DFT results

transition-state theory on ωB97M-V//r2SCAN+rVV10 run on amorphous SiO2 surface bearing 4.1 OH groups per nm², reaction [CH3O3S]* + Mo(CO)6 → [CH3O3S]Mo(CO)5* + CO at a full inhibitor layer of methanesulfonic acid (bound by MeSO3H + OH* → CH3SO3* + H2O; 3.4 per nm²), less one molecule per cell,, 1.45 nm² surface unit cell, gas-phase pressure of 10 Pa (remark: not checked against measurements; one patch of a glass that a learned potential made; the slab has a lower form; with estimated vibrations) finished: log₁₀ of the net reaction rate per surface site (s⁻¹) at 150 °C, side reactions ignored = -7.5, log₁₀ of the net reaction rate per surface site (s⁻¹) at 250 °C, side reactions ignored = -6.0, log₁₀ of the net reaction rate per surface site (s⁻¹) at 350 °C, side reactions ignored = -4.9